At the DFT (r2SCAN) level, CSc3Sn in Pm-3m shows a highest phonon energy of 70 meV.
At the DFT (r2SCAN) level, As4PS3Sc8 in R-3m shows a highest phonon energy of 40 meV.
According to DFT (r2SCAN), YRh3B2 in P6/mmm has a highest phonon energy of 84 meV.
At the DFT (r2SCAN) level, BrLa5Sb3 in P63/mcm shows a highest phonon energy of 22 meV.
According to PBEsol with spin–orbit coupling, TiNb3Ir4 in P4/mmm has a highest phonon energy of 47 meV.
According to PBEsol with spin–orbit coupling, Ba2In4PdPt in Amm2 has a highest phonon energy of 20 meV.
At the PBEsol on HSE06 bands level, conduction-band electrons in zinc-blende ZnS shows a highest phonon energy of 42 meV.
According to PBEsol with spin–orbit coupling, Al3AuLa in I4mm has a highest phonon energy of 44 meV.
According to DFT (r2SCAN), MgNi3Si6 in R-3m has a highest phonon energy of 53 meV.
At the DFT (r2SCAN) level, DyRh2Si2 in I4/mmm shows a highest phonon energy of 56 meV.
According to DFT (r2SCAN), CrB-type ScSi in Cmcm has a highest phonon energy of 49 meV.
According to DFT (r2SCAN), Ag4LaMg2Y in R-3m has a highest phonon energy of 27 meV.
At the DFT (PBEsol) level, Co4Sc5Si10 in P4/mbm shows a highest phonon energy of 62 meV.
According to PBEsol with spin–orbit coupling, YbNiIn2 in Cmcm has a highest phonon energy of 24 meV.
According to DFT (r2SCAN), ordered TiSb0.5P0.5 in P63/mmc has a highest phonon energy of 50 meV.
At the PBEsol on HSE06 bands with spin–orbit coupling level, p-type carriers in alpha-alumina shows a highest phonon energy of 113 meV.
At the PBEsol with spin–orbit coupling level, A15 Mo3Pt shows a highest phonon energy of 33 meV.
According to DFT (r2SCAN), InNi4Tm in F-43m has a highest phonon energy of 38 meV.
According to DFT (r2SCAN), V7Si in I4/mmm has a highest phonon energy of 45 meV.
At the DFT (r2SCAN) level, AlAuSr in P213 shows a highest phonon energy of 39 meV.
At the DFT (r2SCAN) level, B2Ir3La in P6/mmm shows a highest phonon energy of 85 meV.
According to DFT (r2SCAN), La6Ni6P17 in I-43m has a highest phonon energy of 54 meV.
At the DFT (r2SCAN) level, PdSb2Sm in P4/nmm shows a highest phonon energy of 21 meV.
At the PBEsol with spin–orbit coupling level, HfRh3Zn2 in P-3m1 shows a highest phonon energy of 29 meV.